Formula & Symmetry & Case & Method & Remark & Mg 2p core-level shift with respect to Mg_Si in the -2 charge state [eV] \\
\hline
4H-SiC & P63mc & F on C's site next to Mg on Si's site, 4H polytype, charge -1, on the C site with 4 Si at 1.89 Å and the Si site with 4 C at 1.89 to 1.90 Å, atom: Mg with 1 F at 1.90 Å and 3 C at 2.06 Å, part of the defect & PBEsol ΔSCF on r²SCAN geometries & such values missed their lab check, which had only other elements; the frozen core may make Mg's shifts 10 to 20% too large & 1.13 \\